DFT results

compound	symmetry	system	experimental value	method	result
TaNiSi4	F222, #22	-	-	LAK	electronic DOS in a window of about ±0.2 eV centered on the Fermi energy 0.603 states/eV per atom
Sc5In2N7	C2/m, #12	-	-	SevenNet-l3i5 (machine-learned potential)	min. optical phonon freq. at Γ (imag. as negative) 116.0 cm^-1
CsAu	Pm-3m	-	density 7.065 g/cm³ (CsCl type), a = 4.262 Å (CsCl type)	DFT-PBEsol	mass density 7.504 g/cm^3; mean nearest-neighbour distance 3.619 angstrom; lattice constant a 4.179 angstrom; mean bond length between the Cs site and its 8 nearest neighbours 3.619 angstrom
gamma-copper monobromide	-	biaxial ε∥ = +2%, (001) plane	-	rev-vdW-DF2	min. optical phonon freq. at Γ (imag. as negative) 122.3 cm^-1